Calculations on a 2D sheet of HO2Sc (space group Cmc2_1) (number of layers: 2) with r²SCAN+D3(BJ) yield an electron effective mass m* of 0.91 m₀.